Calculated properties

rev-vdW-DF2 predicts that Ru_Ta in ε-TaN(10-11) (N termination, site depth 3.7 Å) has a height of Ru above the clean surface's top atoms of -3.75 Å, a displacement of Ru from the lattice site of 0.60 Å, a distance from Ru to the nearest N of 2.08 Å, a distance from Ru to the nearest Ta of 2.65 Å, a Bader charge of Ru of 0.48 e and a largest displacement of a host atom of 0.10 Å.